Computed values

With PBE0-D3(BJ), we obtain for gaseous Li(dmamp) (dmamp: 1-dimethylamino-2-methyl-2-propoxo) a Li-O internuclear separation (center-ligand) of 1.688 Å, a Li-N internuclear separation (center-ligand) of 2.018 Å, an intrinsic atomic orbital partial charge on the central lithium of 0.87 e and a Bader charge of the central Li atom of 0.90 e.